Calculated properties

Within hybrid DFT (HSE06), Ti on Si's site next to interstitial O in 4H-SiC (space group P63mc) (4H polytype, charge -1, spin 1/2, on the quasi-cubic site of Si, about Cs symmetry, nucleus: Si with 4 C at 1.84 to 1.91 Å, 2.97 Å from the atom with the most spin, mean of 2 alike) (remark: this charge is never the stable one; sensitive to the k-mesh) is found to have a net spin on the atom (in its Voronoi cell) of 0.056 electrons, a net p spin on the atom (in its PAW sphere) of 0.004 electrons and a net d spin on the atom (in its PAW sphere) of 0.011 electrons.